| Crystal | Case | Functional | Remark | Standard Gibbs energy change at 25 °C [kJ mol⁻¹] |
|---|---|---|---|---|
| the aqueous conversion of [Sn(C6H6O7)(H2O)2] (square pyramidal, singlet, ligand bound by 1 alcohol OH and 2 carboxyl O, protonated at carboxyl O and coordinated alcohol O) to [Sn(C6H6O7)(H2O)] (seesaw, singlet, ligand bound by 1 alcohol O and 2 carboxyl O, protonated at carboxyl O ×2) | balanced by liquid water; ligand, in any protonation state: citrate | ωB97M-V/SMD//B3LYP-D4 with 12 explicit outer waters and a learned potential's vibrations | not checked against measurements; unsure by about 10 kJ/mol | 14.0 |